Computed values

When the reaction [RuF5]2(g) + 11 SiH2I2(g) → Ru2Si3(s) + 5/2 SiF4(g) + 11/2 SiI4(g) + 11 H2(g) is calculated with RPBE//rev-vdW-DF2 (remark: this method missed its lab check, putting depositions too far uphill), the E_elec(products) − E_elec(reactants) is -20.92 eV, the reaction free energy ΔG(T = 200 °C, p_i = 1 bar for each gas) is -23.79 eV, the reaction free energy ΔG(T = 300 °C, p_i = 1 bar for each gas) is -24.31 eV and the reaction free energy ΔG(T = 400 °C, p_i = 1 bar for each gas) is -24.86 eV.
When the reaction RuH(PF3)(g) + e⁻ → RuH(g) + PF3⁻(g) is calculated with ωB97M-V//ωB97X-D3(BJ) (remark: not checked against measurements), the E_th (thermochemical, 0 K) is 2.29 eV.
We ran PBE0-D3(BJ)/SMD//B3LYP-D4 with no outer waters on complex formation in water (HPO4²⁻ + [Cr(H2O)6]³⁺ ⇌ [Cr(HPO4)(H2O)5]⁺ + H2O) (ligand, in any protonation state: phosphate) (remark: the same calculation in ωB97M-V/SMD missed its lab check; the method's mean absolute error on like measurements is 8.8 log units) and found that its log10 of the stability constant at 25 °C is 27.3.
When the dissociation step Mo(NH2)(CO)5(ad) → Mo(CO)5(ad) + NH2(ad) on β-Mo2N(001) with mixed Mo/N termination is calculated with RPBE//rev-vdW-DF2, the E_a from the adsorbed reactant is 0.63 eV.
When arsenic at the fluorine position (AsF) in CaF2 in Fm-3m is calculated with DD-RSH-CAM, the d_NN(As–F) at q = +2 is 1.83 Å, the off-center displacement of As (charge state +2) is 1.71 Å, the d_NN(As–F) at q = 0 is 2.15 Å, the off-center displacement of As (charge state 0) is 1.68 Å, the d_NN(As–Ca) at q = -1 is 2.64 Å and the off-center displacement of As (charge state -1) is 0.44 Å.
When the decomposition of chemisorbed or physisorbed CH3NH2 to surface-bound CH2NH2 and H on Al/Co-terminated CoAl(110) is calculated with rev-vdW-DF2 (remark: this method missed its lab check), the E_a from the adsorbed reactant is 0.78 eV and the E_TS relative to the gas-phase reactant is -0.33 eV.
When gaseous InH2F⁺ (doublet, rearranged, cation of: fluorodihydridoindium) is calculated with ωB97X-D3(BJ), the highest Hirshfeld spin population among the hydrogen atoms is 0.34 and the F Hirshfeld spin population is 0.01.
When Al(C2H5)3(a) → Al(C2H5)2(a) + C2H5(a), IrAl(110), Al/Ir termination is calculated with RPBE//rev-vdW-DF2 (remark: it probably has a faster way to split; no saddle, as the path falls straight to the products; the top lies below the separated reactants or products), the peak energy of the proposed reaction pathway with respect to the gaseous reactant is -0.62 eV.
When gaseous W(CO)3(NH3) (name: amminetricarbonyltungsten) is calculated with binary-encounter-Bethe (BEB) theory on Hartree-Fock orbitals with an ωB97M-V threshold (remark: not checked against measurements; Hartree-Fock's electronic state may differ from DFT's), the electron-impact ionisation rate coefficient for Maxwellian electrons at kT = 2 eV is 1.8e-15 m³/s, the electron-impact ionisation rate coefficient for Maxwellian electrons at kT = 3 eV is 8.6e-15 m³/s, the electron-impact ionisation rate coefficient for Maxwellian electrons at kT = 5 eV is 3.6e-14 m³/s and the electron-impact ionisation rate coefficient for Maxwellian electrons at kT = 10 eV is 1.4e-13 m³/s.
When an O atom (bonded to 2 In and 3 Zn; to 2 In and 2 Zn without the defect; 2.48 Å from the defect) at an O vacancy holding one H (charge +1; as H on metal; the missing O was bonded to 1 In, 1 Ga and 2 Zn; nearest metals Zn at 1.7 Å, Zn at 1.8 Å, Ga at 2.1 Å, In at 3.0 Å and Zn at 3.2 Å) in amorphous InGaZnO4 quenched at 3 K/ps is calculated with LAK on r2SCAN geometries (remark: such values missed their lab check; a learned potential made the glass; includes a lasting rearrangement of the glass), the oxygen-17 quadrupolar coupling C_Q is 1.70 MHz.
When zinc blende GaN co-doped with 16.7% Mg and 16.7% Ti on the cation sites (fully relaxed Ga32Mg8Ti8N48 supercell, one special quasi-random structure) is calculated with r2SCAN (remark: the same calculation in HSE06 missed its lab check), the calculated VBM–CBM gap (counting any defect levels) is 2.28 eV.
When the reaction Sn(CH3)* + F* + CH4(g) → Sn(CH3)2* + HF(g) at a top Sn atom (originally bonded to 5 O and 1 F) on fluorinated rutile SnO2(110), with 9.3 F per nm² (1.29 nm² cell) is calculated with ωB97M-V//r2SCAN+rVV10 (remark: not checked against measurements; a state may be metastable; sensitive to the slab's thickness), the ΔE of ligand uptake is 3.44 eV.
When the reaction AlMe3 → AlMe2* + Me* (AlMe3 = trimethylaluminium) at a full inhibitor layer of aniline (bound by aniline → C6H6N* + ½ H2; 2.0 per nm²), less one molecule per cell, on clean W(110) (lateral cell area 1.48 nm², under 10 Pa of gas) is calculated with transition-state theory on r2SCAN+rVV10 (remark: not checked against measurements; with estimated vibrations), the Arrhenius activation energy of the surface reaction starting from the adsorbed state at 250 °C is 0.19 eV, the log10 of the pre-exponential factor for the reaction from the adsorbed state in s⁻¹ at 250 °C is 13.1, the log10 of the rate constant from the adsorbed state in s⁻¹ at 250 °C is 11.3, the log10(k_rev/s⁻¹) at 250 °C is 5.9 and the log10 γ (γ = reaction probability per collision) at 250 °C is 0.0.
When titanium-doped wurtzite GaN (18.8% of the cation sites) with 6.25% compensating cation vacancies (fully relaxed Ga36Ti9N48 supercell, one special quasi-random structure) is calculated with LDA (remark: the same calculation in HSE06 missed its lab check), the calculated VBM–CBM gap (counting any defect levels) is 1.85 eV.
We ran rev-vdW-DF2 on the band of the Si-N stretch of N bonded to Hf and two Si (mixed with the Hf-N stretch of N bonded to Hf and two Si; skeletal bend at Si bonded to four N; one mode per cell) at the reacting site after the step Hf(NEtMe)4 → Hf(NEtMe)3* + NEtMe* on pristine β-Si3N4(0001) (in-plane cell area of 1.5 nm²) (remark: the product may have lower forms) and found that its mean length of the bonds involved in the stretch is 1.783 Å.
We ran r2SCAN on a substrate-free layer, 1.11 nm thick, parallel to the (0001) plane of MoP in P-6m2 (7 atomic layers, symmetric P termination) and found that its relaxed d_1,2 (top layer = 1) is 1.539 Å, its relaxed d_2,3 (top layer = 1) is 1.634 Å and its relaxed d_3,4 (top layer = 1) is 1.568 Å.
We ran TASK on the H interstitial near the interfaces of a Hf0.5Zr0.5O2/SiO2/Si(001) gate stack (2.8 Å into the amorphous SiO2 from interface 3, the second interface of SiO2 with Hf0.5Zr0.5O2, bonded to 1 O at charge +1, bonded to 1 Hf at charge -1) (remark: one site in one model; the same calculation in HSE06 missed its lab check) and found that its (+1/-1) charge transition level above the Si VBM is 0.19 eV.
When cleavage of hydrogen from surface-bound CH3C(CH2)NH2, with CH2C(CH2)NH2 and H both staying adsorbed, on NiSi2(111) terminated by silicon is calculated with rev-vdW-DF2, the C–H distance in the transition state, breaking bond is 1.66 Å, the absolute value of the transition-state imaginary frequency, frozen slab is 663 cm⁻¹, the Q_ads^TS (Bader, net) is -0.69 e and the zero-point vibrational energy correction to the forward reaction barrier is -0.17 eV.
We ran ωB97M(2)//PBE0-D3(BJ) on the gas-phase reaction MoEt4 → MoHEt3 + C2H4 (remark: not checked against measurements; the saddle lies below the separated products) and found that its single-step enthalpy barrier at 298 K is 121.1 kJ mol⁻¹.
When c-[CH(O)CHCHCHCHCH]* + O* → c-[CCHCH(O)CHCHCH]* + OH* on Ru(10-15) is calculated with optB88-vdW//rev-vdW-DF2 (remark: not checked against measurements), the reaction energy for separately adsorbed reactants and products is 0.46 eV.
When the gas-phase reaction PEt3 → PHEt2 + C2H4 is calculated with transition-state theory on PBE0-D3(BJ) (remark: not checked against measurements), the decadic logarithm of k∞ in s⁻¹ at a temperature of 200 °C is -18.6, the decadic logarithm of k∞ in s⁻¹ at a temperature of 300 °C is -12.9 and the decadic logarithm of k∞ in s⁻¹ at a temperature of 400 °C is -8.9.
When bond scission in CHC* to give CH* and C* on the C49-TiSi2(021) slab terminated by Si atoms (bulk cell with a < c < b) is calculated with rev-vdW-DF2, the d_TS(C–C) of the breaking bond is 1.98 Å, the absolute value of the transition-state imaginary frequency, frozen slab is 447 cm⁻¹, the Q_ads^TS (Bader, net) is -3.04 e and the zero-point vibrational energy correction to the forward reaction barrier is -0.06 eV.
When the Wulff shape of non-polar orthorhombic (Pbcn) ZrO2 (bare, built from the faces (001), (010), (100), (101), (110), (111)) is calculated with r2SCAN+rVV10 (remark: not checked against measurements; the Pbcn crystal isn't quite a minimum), the area share of the (110) faces is 19 %, the area share of the (111) faces is 69 %, the area share of the (010) faces is 0.0 %, the area share of the (100) faces is 1 %, the area share of the (001) faces is 5 % and the area share of the (101) faces is 7 %.
When Co substituting for Cu at the (211) twin boundary in θ-CuAl2 (2.71 solutes per nm² of boundary) is calculated with LAK + Landauer transport (remark: the same calculation in r2SCAN missed its lab check on pure metals' clean boundaries; may include another fault beside the boundary; may not be converged), the added area-specific resistance vs. the undoped boundary is 0.111 fΩ m², the Sharvin-corrected specific resistance is 1.06 fΩ m², the average electron reflection coefficient is 49.7 % and the Landauer conductance per unit cross-sectional area is 0.4692 ×10¹⁵ S/m².
When Ga on Ge's site next to a vacancy of Ge in diamond-cubic Ge in Fd-3m (net spin 0 μB at charge -1 and 1 μB at charge -2) is calculated with HISS (remark: the spin is unsure), the ΔQ (-1/-2) is 2.66 amu^½ Å and the maximum ionic displacement between the -1 and -2 charge states is 0.12 Å.
When an O vacancy near the interface of amorphous Al2O3 on amorphous InGaZnO4 (6.6 Å into the amorphous InGaZnO4 from interface 2, at a site bonded to 2 Ga + 1 In + 1 Zn) is calculated with TASK (remark: one site in one model; shallow levels aren't counted; includes a wider rearrangement of the stack; a lower structure may be missing), the equilibrium trap charge state with E_F at E_v of a-InGaZnO4 is 2 e and the equilibrium charge state at E_F = E_C in a-InGaZnO4 is 0.00 e.
We ran PBEsol (partly with r2SCAN force constants) + T-matrix and Boltzmann transport on Re on Al's site in wurtzite AlN in P63mc (neutral, 1e20 defects/cm³) (remark: the same calculation in r2SCAN missed its lab check) and found that its average mass-only phonon-defect scattering rate at 2 THz is 9.5 ns⁻¹, its average mass-only phonon-defect scattering rate at 3 THz is 210 ns⁻¹, its average mass-only phonon-defect scattering rate at 4 THz is 410 ns⁻¹, its average mass-only phonon-defect scattering rate at 6 THz is 72 ns⁻¹, its average mass-only phonon-defect scattering rate at 8 THz is 65 ns⁻¹ and its average mass-only phonon-defect scattering rate at 12 THz is 72 ns⁻¹.
When an isolated Cu adatom on 2 ML of pseudomorphic Pd on Mo(110) is calculated with r2SCAN+rVV10 (remark: this method missed its lab check on metal adatoms; the adatom is partly embedded, or the surface buckles under it; probably depends on the cell's size; the added element's arrangement is assumed), the energy change on adsorbing an isolated atom on the surface (negative if bound) is -3.579 eV.
We ran RPBE//rev-vdW-DF2 on AlH(CH3)Cl on Al-terminated Al3Ti(110) (remark: the same calculation in rev-vdW-DF2 missed its lab check; some starts fell apart, so it may be short-lived) and found that its ΔE_ads (negative for stable adsorption) is -1.13 eV and its reaction energy to form it from solid aluminum and gaseous CH4, HCl and H2 is -1.12 eV.
We ran HSE06 on interstitial Cu in rhombohedral Sb2Te3 in R-3m and found that its d_NN(Cu–Te) at q = +1 is 2.56 Å.
When the gas-phase dissociation SiMe(SiH3) → Si(SiH3) + CH3 is calculated with ωB97M-V//ωB97X-D3(BJ) (remark: not checked against measurements), the energy required to break the bond at T = 0 K is 3.12 eV.
When yttrium-doped HfO2 in the polar Pca2_1 phase, Y on 6.25% of cation sites with compensating V_O on 1.56% of O sites ((111) film, -3% biaxial strain, Hf30Y2O63 SQS cell, single domain, axis 1 = long axis, axis 3 ∥ P (fluorite reference)) is calculated with PBEsol (remark: not checked against measurements), the C44 is 85 GPa, the C55 is 85 GPa and the C66 is 126 GPa.